| compound | space group | theory | result | experiment |
|---|---|---|---|---|
| cubic CdTe | - | DFT (r2SCAN) | density 5.66 g/cm^3; energy relative to competing phases -336 meV/atom; E_coh per atom 2.24 eV/atom | density 5.86 g/cm³ (300 K), cohesive energy 99 kcal/mol |
| Mn₃SnN antiperovskite | - | DFT (r2SCAN) | density 7.24 g/cm^3; energy relative to competing phases -8 meV/atom; E_coh per atom 3.88 eV/atom; DOS(EF) 0.32 per eV per atom | - |
| Li₂CaGeO₄ | I4̄2m, #121 | DFT (r2SCAN) | density 3.65 g/cm^3; energy relative to competing phases -15 meV/atom; E_coh per atom 4.99 eV/atom | - |
| Sr₂SnBi₂ | Immm, #71 | DFT (PBEsol) | density 7.05 g/cm^3; energy relative to competing phases 29 meV/atom; DOS(EF) 0.42 per eV per atom | - |
| Fe₂IrGa | F4̄3m, #216 | DFT (r2SCAN) | density 11.97 g/cm^3; energy relative to competing phases 23 meV/atom; E_coh per atom 5.07 eV/atom; DOS(EF) 0.63 per eV per atom | - |
| Ga₂GeO₅ | P2₁/c, #14 | r2SCAN+rVV10 | density 4.99 g/cm^3; energy relative to competing phases 37 meV/atom; E_coh per atom 5.06 eV/atom | Ga2GeO5 (Pnnm): density 4.98 g/cm³ |
| Cu₂Nb₈O₂₁ | C2/m, #12 | DFT (r2SCAN) | density 5.87 g/cm^3; energy relative to competing phases 12 meV/atom; E_coh per atom 6.48 eV/atom | - |
| AlTaO₄ | C2/m, #12 | DFT (PBEsol) | density 6.39 g/cm^3; energy relative to competing phases -21 meV/atom | AlTaO4 (alumotantite, Pbcn): density 7.47 g/cm³ |
| Er₁₁Ir₄Tl₉ | Cmmm, #65 | DFT (r2SCAN) | density 12.85 g/cm^3; energy relative to competing phases -1 meV/atom; DOS(EF) 0.48 per eV per atom | - |
| Cu | Fm3̄m, #225 | DFT (r2SCAN) | density 9.25 g/cm^3; energy relative to competing phases -2 meV/atom; E_coh per atom 3.89 eV/atom; DOS(EF) 0.28 per eV per atom | density 8.92 g/cm³ (fcc, 298 K), cohesive energy 340 kJ/mol (heat of atomisation) |
| CaBiSe₂Br | C2/m, #12 | DFT (r2SCAN) | density 5.27 g/cm^3; energy relative to competing phases 24 meV/atom; E_coh per atom 3.50 eV/atom | - |
| Lu3CuO6 | P-1 | r2SCAN+U | density 9.32 g/cm^3; energy relative to competing phases 34 meV/atom | - |
| Ba₃CrO₅ | I4/mcm, #140 | r2SCAN+U | density 5.81 g/cm^3; energy relative to competing phases -9 meV/atom | - |
| MgCrFe₂B₄ | Pmmm, #47 | DFT (PBEsol) | density 5.40 g/cm^3; energy relative to competing phases 33 meV/atom; DOS(EF) 0.39 per eV per atom | - |
| La₃B₂N₄ | Immm, #71 | r2SCAN+rVV10 | density 6.46 g/cm^3; energy relative to competing phases -19 meV/atom; E_coh per atom 6.52 eV/atom; DOS(EF) 0.12 per eV per atom | density 6.43 g/cm³ (orthorhombic, single crystal, calculated from X-ray cell, X-ray diffraction) |
| Zr₄BN | Cmmm, #65 | DFT (r2SCAN) | density 6.19 g/cm^3; energy relative to competing phases 103 meV/atom; E_coh per atom 6.47 eV/atom; DOS(EF) 0.72 per eV per atom | - |